DFT results

α-quartz SiO2, complex of Ge substituting for Si and an interstitial F atom, charge 0, spin 1/2, about C1 symmetry, nucleus: F with 1 Ge at 1.82 Å and 1 O at 2.02 Å, part of the defect, 2.02 Å from the atom with the most spin | PBEsol on HSE06 geometries (remark: HSE06, which gave the structure, may spread the hole too far) | net spin within the atom's Voronoi cell 0.267 electrons
baddeleyite-type HfO2, interstitial B atom, charge 0, spin 1/2, about C1 symmetry, nucleus: Hf with 7 O at 2.06 to 2.36 Å and 1 B at 2.39 Å, 2.39 Å from the atom with the most spin | PBEsol on HSE06 geometries (remark: this charge is never the stable one) | net spin within the atom's Voronoi cell -0.007 electrons